RPBE//r²SCAN+rVV10 predicts that the reaction Hthd → thd* + H* (by O-H scission; Hthd = 2,2,6,6-tetramethyl-3,5-heptanedione (enol)) on clean Cu(111) surface (1.48 nm² periodic slab model) (remark: not checked against measurements) has a reaction energy from the separated reactants to the adsorbed products of 1.51 eV.

CCSD(T)//PBE0-D3(BJ) gives the gas-phase reaction SbH3 + HF → SbH2F + H2 (remark: not checked against measurements; the barrier from the reactants' complex may be much higher) a single-step enthalpy of the transition state relative to separated reactants at 298 K of 159.9 kJ mol⁻¹.

transition-state theory on rev-vdW-DF2//r²SCAN+rVV10 gives the reaction O-H* + HfCp(NMe2)3 → O-Hf(NMe2)3* + CpH (HfCp(NMe2)3 = (cyclopentadienyl)tris(dimethylamido)hafnium) on amorphous SiO2 with 4.1 OH per nm² (1.45 nm² cell, gas at 10 Pa) (remark: this method missed its lab check on sticking probabilities; a lower path may exist; includes a surface proton's move; one patch of a glass that a learned potential made; the slab has a lower form; with estimated vibrations) a log10 of net reaction events per site per second at 150 °C, disregarding competing reactions of -11.4, a log10 of net reaction events per site per second at 250 °C, disregarding competing reactions of -10.2, a log10 of net reaction events per site per second at 350 °C, disregarding competing reactions of -9.3 and a log10 of net reaction events per site per second at 450 °C, disregarding competing reactions of -8.7.

HISS gives a Si dangling bond (backed by three Si, a centre of the Pb family) near the interface of Si2N2O/Si(001) (0.8 Å into the Si from interface 1, total charge 0, reaction: Si-H + H2O → Si-OH + H2) (remark: one path at one site in one model; the bonds that change differ from those named; not checked against measurements) an energy of the reaction's starting structure, taking the isolated uncharged passivated site plus H2O in vacuum as zero of 0.14 eV, an ETS − [E(neutral passivated site) + E(H2O, gas)] of 2.41 eV and a final-state energy relative to the isolated neutral passivated site and gas-phase H2O of 0.01 eV.

HSE predicts that C at the In position (C_In) in cubic indium phosphide in F-43m (remark: a charge may not be stable; this method missed its lab check) has a (0/-) charge transition level above the VBM of 1.32 eV and a (0/-) charge transition level below the CBM of 0.10 eV. When InP (F-43m) is measured, the defect level above the valence band is 41.3 meV, or 0.0413 eV (for C, acceptor) and the defect level above the valence band is 0.041 eV (for C, acceptor).

RPBE ΔSCF on r²SCAN+rVV10 geometries gives a C atom (bonded to H and 2 C; one of 3 alike) of gaseous tris(acetylacetonato)cobalt (Co(acac)3) (single molecule in vacuum) a binding energy Eb of the carbon 1s level with respect to the vacuum level on a scale anchored to one measured peak of 289.04 eV and a C 1s core-level shift with respect to C bound to 4 H atoms in gaseous CH4 of -1.80 eV.

LAK on r²SCAN geometries predicts that an O atom (bonded to 1 Ga and 2 Zn at 1.83 to 1.96 Å) in reduced-density amorphous InGaZnO4 (ρ = 5.24 g cm⁻³) (defect-free, melt-quenched sample 8) (remark: such values missed their lab check; a learned potential made the glass) has an oxygen-17 quadrupolar coupling C_Q of 4.37 MHz.

r²SCAN+rVV10 gives Mg/Ti co-substituted wurtzite GaN with cation-site fractions of 12.5% Mg and 12.5% Ti (no applied stress, one SQS realization with cell contents Ga36Mg6Ti6N48) an ECN(N) of 3.9 and an average bond length of N of 1.953 Å.

DD-RSH-CAM predicts that C at the Al position (C_Al) in zinc-blende aluminum arsenide in F-43m (remark: this method missed its lab check on levels) has an emission bandwidth at room temperature for hole capture by a center of charge 0 of 0.27 eV.

r²SCAN on RPBE geometries gives the 1/2⟨110⟩ dislocation with an angle of 60° between its Burgers vector and line direction in nickel in Fm-3m (b = 1/2⟨110⟩, line direction ⟨110⟩, slip plane (111), periodic dislocation dipole, core separation 21 Å) (remark: not checked against measurements) a dislocation line energy (core + elastic) of 0.917 eV/Å.

HSE predicts that an O self-interstitial (O_i) in sapphire (alumina) (spin state with total moment 0 μB for defect charge 0 and 1 μB for defect charge -1) (remark: one charge is never the lowest (negative U)) has a (0/-) charge transition level above the VBM of 4.68 eV and a (0/-) charge transition level below the CBM of 3.44 eV.

ωB97M-V//r²SCAN+rVV10 gives the reaction La* + 3 Cl* → La vacancy + LaCl3(g) at a top La atom (originally bonded to 8 Cl) on (10-10) LaCl3 surface (in-plane supercell area: 1.96 nm2) (remark: not checked against measurements) an E_des of the etch product of 5.44 eV.

HISS gives a •Si≡O_3 centre near the polar-face 4H-SiC/SiO2 interface (4.6 Å into the amorphous SiO2 from interface 1, the Si face, (0001), of 4H-SiC against SiO2, total charge 0, reaction: Si-H + NH3 → Si-NH2 + H2) (remark: one path at one site in one model; an end point may not be fully relaxed; more than one step, with one saddle converged; the path dips below its start; not checked against measurements) an activation energy of the forward reaction of 2.12 eV.

HSE gives a N–B defect pair (N_Si–B_Si) in diamond cubic silicon (charge -1, spin 1/2, about C3v symmetry, nucleus: N with 3 Si at 1.83 to 1.84 Å, part of the defect, 3.48 Å from the atom with the most spin) (remark: sensitive to the k-mesh) a ¹⁴N isotropic hyperfine coupling constant of 27.3 MHz, a ¹⁴N dipolar HFCC A_dip (A∥ = A_iso + 2A_dip) of 0.27 MHz, a quadrupolar coupling constant CQ for nitrogen-14 of -3.35 MHz, an asymmetry parameter η of 0.00, a site spin magnetisation (Voronoi-cell integration) of 0.028 electrons and a s-orbital spin population in the atom's PAW sphere of 0.008 electrons.

r²SCAN on HSE06 geometries gives Sb at the N position (Sb_N) in beta-silicon nitride in P63/m (charge -3, spin 1/2, on the N site with 3 Si at a mean 1.74 Å, about C1 symmetry, nucleus: Sb with 3 Si at 2.39 to 2.69 Å, part of the defect and with the most spin) (remark: this charge is never the stable one; the isotropic part lacks core polarization; in a test radical the isotropic part was over 25% off the all-electron value) an A_iso(¹²¹Sb) of -217 MHz and a ¹²¹Sb dipolar hyperfine coupling T (A∥ = a_iso + 2T) of 264 MHz.

HSE predicts that Rh on Ge's site in diamond-cubic Ge in Fd-3m (remark: an unsure finite-size correction; spin-orbit coupling matters here, and is left out; less sure for a partly filled d or f shell; a charge may not be stable; this method missed its lab check) has a (+/0) charge transition level above the VBM of 0.09 eV and a (+/0) charge transition level below the CBM of 0.67 eV.